First-principles data

amorphous InGaZnO4 of low density (4.75 g/cm³), Zn atom (bonded to 3 O at 1.86 to 1.97 Å), defect-free, quenched sample 1 by r²SCAN with semicore states (remark: such values missed their lab check; a learned potential made the glass) → ⁶⁷Zn quadrupolar coupling constant C_Q 52.1 MHz
amorphous In-Zn mixed oxide with a molar In-to-Zn ratio of 1:3, Zn atom (bonded to 4 O; 2.64 Å from the defect) at interstitial H (charge +1; as a hydroxyl; nearest metals Zn at 2.5 Å, In at 2.6 Å, Zn at 2.6 Å, Zn at 2.6 Å and Zn at 2.6 Å) by LAK on r²SCAN geometries (remark: such values missed their lab check; a learned potential made the glass) → ⁶⁷Zn quadrupolar coupling constant C_Q -17.7 MHz